Calculated properties

formula  space group  case  functional  remark  result
gas-phase dissociative ionization e⁻ + Co(CO)(NO)(NCMe) → Co(NO)(NCMe)⁺ (rearranged) + CO + 2 e⁻  -  NCMe: acetonitrile  CCSD(T)//ωB97X-D3(BJ)  not checked against measurements; some of this molecule's thresholds have a large triples correction; a ground state's spin is unsure  thermodynamic threshold (T = 0 K) 7.38 eV
the transition state of the gas-phase silylation Pt(CH3)2(cod) + SiHCl3 → Pt(SiCl3)(CH3)(cod) + CH4  -  singlet path, step 2 of 2; cod: 1,5-cyclooctadiene  ωB97X-D3(BJ)  -  d(Pt–C) for the bond broken by the reaction 2.25 Å; Pt-C Mayer bond order (bond broken by the reaction) 0.60; d(H–Si) for the bond broken by the reaction 2.77 Å; H-Si Mayer bond order (bond broken by the reaction) 0.05; r(Pt–Si) for the bond made in the reaction 2.36 Å; bond order (Mayer) of the Pt–Si bond formed on going from reactants to products 0.77
substrate-free GeO2 film (tetragonal rutile, P42/mnm) with (110) orientation and 6 layers of cations  -  pristine surface, (2×1) cell  r²SCAN+rVV10  the same calculation in HSE06 missed its lab check; the k-mesh can miss a band edge  IP (bulk VBM, average of both sides) 8.49 eV
initially clean monoclinic WO3(001) with 1.8 O per nm² each replaced by 2 Cl  -  1.08 nm² supercell  r²SCAN+rVV10  -  valence band edge of the top half of the slab, referenced to the vacuum level -8.20 eV; CBM of the slab's upper half vs. vacuum -6.65 eV
Ru(0001) with hcp-site O at one-quarter-monolayer coverage in a (2×2) arrangement  -  band of the antisymmetric deformation of CH3 bonded to C (2 modes per cell) at the reacting site after the step Pt(MeCp)Me3 → Pt(MeCp)Me2* + Me*, 1.0 nm² surface cell  PBEsol  such values missed their lab check in r2SCAN+rVV10; the product may have lower forms  harmonic freq. (intensity-weighted avg.) 1412 cm^-1
sandwich of non-crystalline Al2O3 between tungsten (110) slabs enriched in oxygen by 6.2 atoms per nm²  -  W atom (bonded to 1 O at 2.06 Å and 10 W at 2.69 to 3.25 Å; bonded to the added O; 4.4 Å into the electrode from the electrode's other outer plane) at interstitial O (3.3 Å into the electrode from the electrode's outer plane) in a stack  LAK ΔSCF on r²SCAN geometries  atoms' shifts narrowly missed their lab check; one small model of the interface; the stack has a lower, rebuilt form  Fermi-level-referenced W 4f7/2 binding energy (calibrated with one measured line) 31.40 eV; ΔBE of W 4f (reference: mean line inside the electrode, defect absent) 0.21 eV
diamond-cubic Ge  Fd-3m  Al on Ge's site next to N on Ge's site, at the measured lattice, charge -1, spin 1/2, about Cs symmetry, nucleus: Ge with 4 Ge at 2.45 Å, 4.06 Å from the atom with the most spin  DD-PBE0 on HSE06 geometries  this charge is never the stable one; the isotropic part lacks core polarization  isotropic ⁷³Ge hyperfine constant -15.2 MHz; ⁷³Ge axial hyperfine parameter b (defined by A∥ = a + 2b) -1.49 MHz
a free-standing (100) film of 6 cation layers cut from cubic (Fm-3m) ZrO2  -  with 2 H2O taken up on each face per 26 Å² cell  r²SCAN+rVV10  not checked against measurements; the film left that phase as it relaxed, and what it became depends on the search; sensitive to the arrangement of H; the k-mesh can miss a band edge  ionization energy (IE) on the side with the higher vacuum energy 5.93 eV; E_vac − E_VBM at the surface with the lower E_vac 5.89 eV; electron affinity Eea of the termination with the higher vacuum energy 1.43 eV; electron affinity χ at the face with the lower vacuum level 1.39 eV; calculated energy band gap (counting any surface states) 4.50 eV
perovskite SrTiO3:Ba,Zr (1 Ba_Sr + 1 Zr_Ti per 8 f.u.)  -  one special quasirandom structure, stress-free  LDA  not checked against measurements  ΔEf w.r.t. 0.875 SrTiO3 + 0.125 BaZrO3 (both perovskite) 75.6 meV per formula unit
TiN(111) with a complete NH monolayer at the would-be N positions  -  Ti atom (in C6H18N3Ti; bonded to 3 N, and to 3 N of the surface) of the adsorbed product of the step N-Ti(NEtMe)3* + NH3 → N-Ti(NH2)(NEtMe)2* + HNEtMe (earlier: Ti(NEtMe)4 binds at N-H and loses NEtMe as HNEtMe), at a coverage of 1.08/nm²  r²SCAN ΔSCF on r²SCAN+rVV10 geometries  its lab check passed, but had no case like this; an idealized termination; its calibration, in a metal, may not carry over; the product may have lower forms; less sure for a transition metal in a compound  Ti 2p3/2 core-level binding energy relative to EF (calibrated against one experimental peak) 455.82 eV
amorphous In-Ga-Zn oxide (In:Ga:Zn = 2:3:1)  -  Ga atom (bonded to 5 O at 1.88 to 1.98 Å), defect-free, quenched sample 4  r2SCAN  such values missed their lab check; a learned potential made the glass  nuclear quadrupole coupling constant C_Q of ⁷¹Ga 15.4 MHz; quadrupole asymmetry parameter η 0.57
gaseous Al(EtCp)Me2  -  name: (ethylcyclopentadienyl)dimethylaluminium  binary-encounter-Bethe (BEB) theory on G0W0 levels//ωB97X-D3(BJ)  not checked against measurements  Maxwellian-averaged ionization rate coefficient at an electron temperature of 2 eV 9.7e-16 m³/s; Maxwellian-averaged ionization rate coefficient at an electron temperature of 3 eV 6.9e-15 m³/s; Maxwellian-averaged ionization rate coefficient at an electron temperature of 5 eV 4.1e-14 m³/s; Maxwellian-averaged ionization rate coefficient at an electron temperature of 10 eV 2e-13 m³/s
HfB2  P6/mmm  chlorine interstitial, in equilibrium with Cl2 at 1 bar, compound phases excluded  PBEsol on rescaled r²SCAN geometries  not checked against measurements  log₁₀ solubility of Cl (Cl/host atomic ratio) at 100 °C -166.1; log₁₀ solubility of Cl (Cl/host atomic ratio) at 400 °C -94.3; log₁₀ solubility of Cl (Cl/host atomic ratio) at 800 °C -61.0
amorphous In-Ga-Zn oxide (In:Ga:Zn = 5:1:6)  -  Zn atom (bonded to 4 O; 3.71 Å from the defect) at two interstitial H from a split H2 (charge 0; as one H on metal and a hydroxyl; the metals nearest to either H are Zn at 1.7 Å, Zn at 1.8 Å, In at 2.7 Å, Zn at 2.7 Å and Zn at 2.7 Å)  HSE06 on r²SCAN geometries  such values missed their lab check; a learned potential made the glass  zinc-67 quadrupolar coupling C_Q 42.9 MHz
diffusion of hydrogen along the Σ5 (210)[001] symmetrical tilt grain boundary in body-centered cubic niobium  -  -  PBEsol  the same calculation in r2SCAN missed its lab check  energy of H in the substitutional position above its ground-state configuration there 1.01 eV; energy of H in the interstitial position above its ground-state configuration there 0.00 eV
non-crystalline In–Ga–Zn oxide with [In]:[Ga]:[Zn] = 10:1:1  -  O atom (bonded to 2 In and 1 Zn; 3.42 Å from the defect) at an O vacancy (charge 0; the missing O was bonded to 3 In and 1 Zn; nearest metals In at 2.1 Å, In at 2.1 Å, Zn at 2.6 Å, In at 2.9 Å and Zn at 3.7 Å)  r2SCAN  such values missed their lab check; a learned potential made the glass  ¹⁷O C_Q 4.47 MHz; quadrupole asymmetry parameter η 0.61